Computed values

At the DFT-r2SCAN level, a (101)-oriented surface of tetragonal TiNb2Ga4 intermetallic (I4/mmm) (12.6 Å thick film) shows a work function of 4.5 eV.
According to BEEF-vdW, the point defect V_Ir^0 (site 2 of 3) in orthorhombic strontium iridium germanide (Sr2Ir5Ge4) (Fmmm) (33-atom simulation cell, with respect to the elemental phases) (remark: doubtful: it includes the strain energy of another functional's geometry) has a defect formation enthalpy ΔHf of 0.9 eV.
At the rVV10 level, a nanosheet of monoclinic copper hafnium selenide (Cu2HfSe3) (P21/m) (2 monolayers) shows an ionization potential of 4.9 eV.
According to DFT-PBEsol, monoclinic ordered AlAs0.8Sb0.2 (C2/m) has an a-axis length of 6.486 Å, a unit cell dimension b of 3.722 Å, a lattice constant c of 15.98 Å, a density of 4.830 g/cm³, an avg. NN distance rNN of 2.620 Å and a mean interatomic distance between arsenic and its 6 nearest neighbouring atoms of 2.623 Å.
According to DFT-r2SCAN, the point defect Mg_Y in orthorhombic TiYO3 (1 in every 8 substituted) has a substitutional energy of 2.0 eV.
At the PBEsol+DMFT level, the point defect Fe_Ge in Cu2Sb-type manganese aluminum germanide (1 in every 8 substituted) shows a max. long-lived d moment (PM state) of 1.996 μ_B and a largest unscreened (instantaneous) d-shell local moment of 2.616 μ_B.
According to DFT-r2SCAN, the point defect C_B^0 in tetragonal rubidium tetracyanoborate (I41/a) (40 atoms per supercell) has a total spin magnetic moment of the cell of 1 μ_B and a maximum local spin moment of 0.046 μ_B.
At the r2SCAN+D3(BJ)-ATM level, the point defect Se_Te (10-fold site) in orthorhombic La2STe2 (Cmc21) (1 in every 12 substituted) (remark: doubtful: it includes the strain energy of another functional's geometry) shows a substitutional energy of -0.7 eV.